Calculations on a (100) slab of NbW4 (C2/m, monoclinic) (19.4 Å slab) with DFT (PBEsol) yield a surface formation energy of 3.82 J m-2.

Calculations on a neutral Cu vacancy (site 1 of 6) in Ag2Cu3In (P3m1) (48-atom cell, from the pure elements) with DFT (PBEsol) (remark: doubtful) yield a defect formation energy of 0.57 eV.

With HISS, we obtain for a neutral Pt vacancy in a sheet of AcPtI (24-atom cell) a valence band maximum below the vacuum level of 4.53 eV.

With r²SCAN+D3(BJ), we obtain for a sheet of TaSn2S6 (C2/m) (2 layers) a density of states N(E) averaged over approximately E_F ± 0.2 eV of 0.174 states/eV per atom.

With AM05, we obtain for the Pb_In defect (site 2 of 2) in Pt4Pd5In4 (P-1, triclinic) (1/8 substitution) a density of states N(E) averaged over approximately E_F ± 0.4 eV of 0.465 states/eV per atom.

Calculations on a (010) slab of Pd6AuSb2 (C2/m, monoclinic) (6.2 Å slab) with rev-vdW-DF2 yield a work function of 4.95 eV.

With RS-DDH, we obtain for Rb3SbF6 (R3) a calculated widest band gap in the vicinity of the Fermi level of 7.909 eV and a calculated energy gap between occupied and unoccupied states of 7.909 eV.

With r²SCAN+SOC, we obtain for a (010) slab of Sc2Te3 (C2/m, monoclinic) (6.1 Å slab) a CBM depth below vacuum of 4.14 eV.

Calculations on KCuC2 (P4/mmm) with hybrid DFT (HSE06) yield a lattice parameter along the a axis of 4.322 Å, a c-axis length of 4.956 Å, a crystallographic density D_x of 2.273 g/cc, an average nearest-neighbor distance of 1.865 Å and an average C nearest-neighbor distance of 1.242 Å.

Calculations on a (110) slab of Sc3Zn2Ga (P4/mmm, tetragonal) (4.7 Å slab) with vdW-DF3-opt1 yield a work function of 3.93 eV.

Calculations on IrB2 (Pmmn, orthorhombic) with DFT (r2SCAN) yield a density of states N(E) averaged over approximately E_F ± 0.2 eV of 0.260 states/eV per atom.

Calculations on a (001) slab of LaFeSi2 (Cmcm, orthorhombic) (10.0 Å slab) with rVV10 yield a density of states N(E) averaged over approximately E_F ± 0.2 eV of 0.724 states/eV per atom, a spin polarization around the Fermi energy of -26.28 % and a largest on-site spin moment of 1.639 Bohr magnetons.

Calculations on a (100) slab of Ti2ZnSn (I4/mmm, tetragonal) (8.0 Å slab) with DFT (r2SCAN) yield a work function of 4.11 eV.

Calculations on Sc4Ni8Pt8Zn3Au (Fmm2, orthorhombic) with hybrid DFT (HSE06) yield a calculated energy gap of 0.00 eV.

With hybrid DFT (HSE06), we obtain for a (001) slab of Ag4Zn2Ga5 (C2/m, monoclinic) (12.6 Å slab) a calculated energy gap of 0.00 eV.

With DFT (r2SCAN), we obtain for In substituting for Al in Ga3AlNP3 (Pmm2) (1 in 4) an energy of substitution of 1.13 eV.